Calculated properties

[r²SCAN] amorphous InGaZnO4 cooled from the melt at 270 K/ps, O atom (bonded to 1 In and 2 Zn at 1.85 to 2.08 Å), defect-free quenched configuration #2 (remark: such values missed their lab check; a learned potential made the glass): C_Q(¹⁷O) = 3.12 MHz, quadrupolar asymmetry = 0.30
[HSE06 on r²SCAN geometries] amorphous In-Zn oxide (In:Zn = 1:1), O atom (bonded to 4 Zn at 1.91 to 2.03 Å), defect-free, quenched sample 1 (remark: such values missed their lab check; a learned potential made the glass): C_Q(¹⁷O) = 1.17 MHz